Simulation summary

With GGA-PBEsol, we obtain for V6PtCd (Pm-3) a compression modulus of 202 GPa.

Calculations on Ru₄Zr₃Ge (#229) with HSE yield a compression modulus of 211 GPa.

Calculations on ordered InP₀.₅As₀.₂₅Sb₀.₂₅ (#156) with LDA yield a compression modulus of 60 GPa.

With GGA-PBEsol, we obtain for YRu₂B₂ (#139) a compression modulus of 76 GPa.

Calculations on Hf₂PdAu₃ (#99) with PET-OMAD-S (machine-learned potential) yield a compression modulus of 165 GPa.

With SevenNet-l3i5 (machine-learned potential), we obtain for CaCuF6 (R-3) a compression modulus of 15 GPa.

Calculations on Rh₂CdSn₃ (#69) with PET-MAD-S 1.6 (machine-learned potential) yield a compression modulus of 97 GPa.

Calculations on ordered InSeBr₀.₅I₀.₅ (#8) with LDA (remark: doubtful: it relaxed to a cell whose proportions differ from the given one's by over 8%) yield a compression modulus of 21 GPa.

Calculations on SrPtP₂ (#10) with HSE yield a compression modulus of 78 GPa.

With GGA-PBEsol, we obtain for HfPt₂Zn (#123) a compression modulus of 200 GPa.

With GGA-PBEsol, we obtain for ordered Mg₀.₇₅Cd₀.₂₅Se (#8) a compression modulus of 49 GPa.

With GGA-PBEsol, we obtain for Pb6S5Se (C2/m) a compression modulus of 59 GPa.

Calculations on NaMgAsO₄ (#82) with GGA-PBEsol yield a compression modulus of 45 GPa.

With GGA-PBEsol, we obtain for Co₂NiFe₃ (#12) a compression modulus of 208 GPa.

Calculations on Mn₂CoSn₃ (#65) with SevenNet-0 (machine-learned potential) yield a compression modulus of 89 GPa.

With PET-MAD-S 1.6 (machine-learned potential), we obtain for Ag₄Al (#71) a compression modulus of 84 GPa.